Calculated properties

compound, system, functional, remark, result
otherwise H-covered Si(001)-2×1, "band of the antisymmetric Si-H stretch of SiH3 bonded to Si (2 modes per cell) at the reacting site after the step Si2H6(g) → Si2H5* + H* (at the two atoms of one dimer (bare Si and bare Si)), 2.4 nm² cell", rev-vdW-DF2, not checked against measurements; the product may have lower forms, absolute IR intensity A per cell (E-field perpendicular to the surface) 63 km/mol
"SiO2(101) (α-cristobalite, 4.9 single silanols/nm²)", "band of the O-H stretch of weakly hydrogen-bonded OH bonded to Si (the lower in wavenumber of 2 such; one mode per cell) at the reacting site after the step O-H* + MoOCl4 → O-MoOCl3* + HCl, 1.6 nm² cell", r²SCAN+rVV10, not checked against measurements; the product may have lower forms, absolute IR intensity A per cell (E-field perpendicular to the surface) 130 km/mol
β-Si3N4(0001) with 6.0 NH2 and 6.0 NH per nm², "band of the wag of NH2 bonded to N (mixed with the N-N stretch of NH2 bonded to N; one mode per cell) at the reacting site after the step N-MoF5* + N2H4 → N-MoF4(NHNH2)* + HF (earlier: MoF6 binds at N-H and loses F as HF; one surface proton had also moved), 1.5 nm² cell", PBEsol, not checked against measurements; the product may have lower forms, absolute IR intensity A per cell (E-field perpendicular to the surface) 96 km/mol
(10-10) face of AlN whose topmost Al atoms each carry one NH2 and whose topmost N atoms each carry one H, "band of the bend of NH bonded to three Al (the higher in wavenumber of 2 such; 2 modes per cell) at the reacting site before the step N-H* + HfCl4 → N-HfCl3* + HCl, 0.9 nm² cell", r²SCAN+rVV10, not checked against measurements, absolute IR intensity A per cell (E-field perpendicular to the surface) 0.1 km/mol
a-InGaZnO4 surface at a coverage of 6.9 OH/nm², "band of the O-H stretch of weakly hydrogen-bonded OH bonded to Ga (one mode per cell), 1.2 nm² cell", rev-vdW-DF2, "not checked against measurements; one small patch, and a learned potential made the glass", absolute IR intensity A per cell (E-field perpendicular to the surface) 5.9 km/mol
(2×1)-reconstructed Ge(100) surface with each dimer capped by one SH and one H and all SH on the same side of the row, "band of the torsion of SH bonded to Ge (one mode per cell), 1.3 nm² cell", PBEsol, "not checked against measurements; rough, from few k-points", IR intensity per cell summed over both in-plane directions 2.7 km/mol
"fluorinated anatase TiO2(101), with 5.2 terminal F and 5.2 bridging F per nm²", "band of the Ti-F stretch of F bonded to Ti (one mode per cell), 1.2 nm² cell", PBEsol, not checked against measurements, absolute IR intensity A per cell (E-field perpendicular to the surface) 390 km/mol
hydroxylated monoclinic HfO2(-111) slab carrying 2.3 bridging and 2.3 terminal OH groups per square nanometer, "band of the O-H stretch of weakly hydrogen-bonded OH bonded to Hf (the higher in wavenumber of 2 such; one mode per cell) at the reacting site after the step O-H* + HfI4 → O-HfI3* + HI, 1.3 nm² cell", PBEsol, not checked against measurements; the product may have lower forms, absolute IR intensity A per cell (E-field perpendicular to the surface) 16 km/mol
"chlorinated α-Al2O3(0001), with 5.1 terminal Cl and 5.1 bridging OH per nm²", "band of the antisymmetric Al-O stretch of OH bonded to three Al (mixed with the skeletal bend at OH bonded to three Al; motion of the slab's own bonds; 7 modes per cell), 1.4 nm² cell", PBEsol, "not checked against measurements; rough, from few k-points", IR intensity per cell summed over both in-plane directions 1600 km/mol
"Si2N2O (amorphous surface, NH2: 1.7 nm⁻², OH: 3.4 nm⁻², NH: 3.4 nm⁻²)", "band of the bend of NH bonded to two Si (mixed with the antisymmetric Si-N stretch of NH bonded to two Si; 4 modes per cell), 1.2 nm² cell", r²SCAN+rVV10, "not checked against measurements; one small patch, and a learned potential made the glass", absolute IR intensity A per cell (E-field perpendicular to the surface) 59 km/mol
"diamond(111), with one H on each top C atom", "band of the symmetric C-H stretch of CH3 bonded to Si (3 modes per cell) at the reacting site after the step C-H* + SiMe3(NMe2) → C-SiMe3* + HNMe2, 0.9 nm² cell", PBEsol, not checked against measurements; the product may have lower forms, absolute IR intensity A per cell (E-field perpendicular to the surface) 16 km/mol
uncovered (0001) face of ruthenium, "band of the skeletal bend at C bonded to two C and N (mixed with the skeletal bend at CH bonded to two C and Ru; the highest in wavenumber of 3 such; one mode per cell) at the reacting site after the step aniline → NHPh* + H* (aniline dissociates at a bond to H), 1.0 nm² cell", rev-vdW-DF2, not checked against measurements; the product may have lower forms, absolute IR intensity A per cell (E-field perpendicular to the surface) 0.0 km/mol
hydroxylated (010) surface of β-Ga2O3 with terminal and bridging OH densities of 5.8 and 5.8 nm⁻² respectively, "band of the bend of OH bonded to Ga (mixed with the bend of OH bonded to two Ga; the 4th highest in wavenumber of 4 such; 2 modes per cell), 1.4 nm² cell", PBEsol, not checked against measurements, absolute IR intensity A per cell (E-field perpendicular to the surface) 0.7 km/mol